DFT results

tetragonal titanium carbide Ti$_{4}$C$_{5}$ [I4/m, No. 87]
functional: GFN1-xTB (tight binding)
V/N: 10.6 Å^3/atom